cuprite-type Ag2O in Pn-3m, No. 224, at a pressure of 2 GPa; r2SCAN; lowest Γ-point phonon frequency excluding acoustic modes (imaginary reported as negative) 44.98 cm⁻¹